First-principles data

| Crystal | Space group | Method | Computed widest gap near the Fermi level [eV] | Computed gap between filled and empty levels [eV] |
|---|---|---|---|---|
| Ga7AlTe2Se6 | P3m1 | HSE06+D3(BJ) | 1.538 | 1.538 |